Simulation summary

Q: What does r²SCAN give for calcium metagermanate (Pbca, no. 61)?
A: The net magnetic moment μ is 0.00 μ_B/atom.

Task: estimate the Boltzmann equation in r²SCAN result for O4 Sn1 V1 (I41md, no. 109) (temperature: 300).
Answer: mean relative phonon linewidth at 300 K (r2SCAN) 7.8 % and ratio of coherence conductivity κ_c to total lattice thermal conductivity κ_L at 300 K (BTE with the r2SCAN functional) 31.13 %

Task: estimate the Boltzmann equation in r²SCAN+rVV10 result for ordered Mg0.5Cd0.5S (Pmn21, no. 31).
Answer: ratio of coherence conductivity κ_c to total lattice thermal conductivity κ_L at 300 K (BTE with the r2SCAN functional) 1.00 %, κ_L,max/κ_L,min at 300 K (r2SCAN, BTE) 1.52, 300 K lattice thermal conductivity (LTC) in the lowest-κ direction from r2SCAN Boltzmann transport calculations 6.41 W m⁻¹ K⁻¹, mean ratio of phonon line width to phonon frequency at 300 K (DFT-BTE, r2SCAN) 1.10 % and isotropically averaged lattice contribution to the thermal conductivity at 300 K (vdW-corrected r2SCAN) 7.9 W m⁻¹ K⁻¹

Task: estimate the Boltzmann equation in r²SCAN+rVV10 result for ordered GeSe0.5S0.5 (Pmc21, no. 26).
Answer: ratio of coherence conductivity κ_c to total lattice thermal conductivity κ_L at 300 K (BTE with the r2SCAN functional) 2.94 %, κ_L,max/κ_L,min at 300 K (r2SCAN, BTE) 6.00, 300 K lattice thermal conductivity (LTC) in the lowest-κ direction from r2SCAN Boltzmann transport calculations 1.59 W m⁻¹ K⁻¹, mean ratio of phonon line width to phonon frequency at 300 K (DFT-BTE, r2SCAN) 1.22 % and directionally averaged lattice thermal conductivity κ_L at 300 K from the r2SCAN phonon BTE 4.83 W m⁻¹ K⁻¹

Task: estimate the Boltzmann equation in r²SCAN result for CuIn2AsTe2 (I-4m2).
Answer: ratio of coherence conductivity κ_c to total lattice thermal conductivity κ_L at 300 K (BTE with the r2SCAN functional) 0.78 % and mean relative phonon linewidth at 300 K (r2SCAN) 1.3 %

Task: estimate the r²SCAN's bands fitted to HSE06's (with spin-orbit coupling) result for Mg2 N3 Nb1 (C2/c, no. 15).
Answer: band gap used in the calculation (HSE06 with spin-orbit coupling) 2.31 eV

Q: What does r²SCAN give for Ag2 Ca1 Te2 (P-3m1, no. 164)?
A: The computed energy band gap is 1.46 eV.

Task: estimate the derived from displacements and Berry phases for the dielectric response (r²SCAN+U) result for gadolinium tungstate (Pbcn, no. 60).
Answer: lowest IR-active phonon frequency 104 cm^-1